r2SCAN+U shifted to the HSE06 gap predicts that tetragonal Cu2NiO4 (space group No. 88) has a calculated offset of the absorption onset above the band gap of 0.31 eV, a photon energy hν at the 10 per micron onset of direct absorption of 2.04 eV, a direct optical absorption coefficient α at λ = 589 nm of 33 per μm and a limiting efficiency of a 0.5-micrometre-thick solar cell based on the direct absorption spectrum of 18.1 %.
DFT (r2SCAN) gives NiSn (space group P6/mmm) a ρ × λ (worst axis) of 15.5 ×10⁻¹⁶ Ω m².
hybrid DFT (HSE06) predicts that hexagonal Rb4Na2BiSb (space group No. 187) has a calculated energy band gap of 0.58 eV.
DFT (r2SCAN) predicts that tetragonal La2Pt4AuSi3 (space group No. 115) has an average partial charge on lanthanum by Bader partitioning of 1.70 e, an average partial charge on platinum by Bader partitioning of -1.31 e, an average partial charge on gold by Bader partitioning of -0.45 e and an average partial charge on silicon by Bader partitioning of 0.76 e.
DFT (r2SCAN) predicts that cubic cadmium hexafluorozirconate (space group No. 225) has a shear modulus of elasticity of 23.5 GPa, an elastic modulus of 63.8 GPa, a Poisson's ratio of 0.36, a theoretical density of 3.48 g cm⁻³, a hydrostatic bulk modulus of 74.7 GPa and an A^U of 8.3.
DFT (r2SCAN) gives Sr2NiIr3Ge4 (space group P-4m2) a mean atoms-in-molecules (AIM) basin volume for Sr of 17.0 Å³, a mean atoms-in-molecules (AIM) basin volume for Ni of 14.9 Å³, a mean atoms-in-molecules (AIM) basin volume for Ir of 23.9 Å³ and a mean atoms-in-molecules (AIM) basin volume for Ge of 16.3 Å³.
DFT (r2SCAN) gives rhombohedral Y3NbFe8 (space group No. 160) an Y 4d contribution to N(E_F) in states per eV per Y atom of 0.17, a Nb 4d contribution to N(E_F) in states per eV per Nb atom of 0.45 and a Fe 3d contribution to N(E_F) in states per eV per Fe atom of 0.20.
r2SCAN+rVV10 gives tetragonal Fr2PuO5 (space group No. 123) an E above hull of 87 meV atom⁻¹, a theoretical density of 6.51 g cm⁻³, a formation enthalpy with spin-orbit coupling of -2.160 eV atom⁻¹ and a DOS(E_F) (with SOC) of 0.73 per eV per atom.